Formula & System & Method & Remark & Result \\
\hline
α-cristobalite SiO2(101) with 4.9 single silanols per nm² & reaction O-TaCl4* + H2O → O-TaCl3(OH)* + HCl (co-reactant's ligand exchange; following O-H* + TaCl5 → O-TaCl4* + HCl; the grafted Ta is bonded to one O and one OH of the surface), 1.63 nm² cell & RPBE//r²SCAN+rVV10 & not checked against measurements & adsorption energy before reaction (negative if bound) -0.92 eV; reaction energy from separated reactants to separated products -0.26 eV; overall reaction energy at the best site found, separated reactants to separated products -0.28 eV; reaction energy from separated reactants to adsorbed products, before desorption -0.31 eV; product desorption energy 0.05 eV \\
otherwise H-terminated Si(001)-(2×1) & reaction Si2Cl6(g) → Si2Cl5* + Cl* (dissociative adsorption) at the two atoms of one dimer (bare Si and bare Si), 2.36 nm² cell & r²SCAN+rVV10 & not checked against measurements & reactant adsorption energy (negative if bound) -0.49 eV; reaction energy ΔE (separated reactants → product) -2.75 eV \\